DFT results

Crystal	Symmetry	Theory	B0 [GPa]
Cu5Pt4Co3	P3m1, no. 156	r2SCAN	204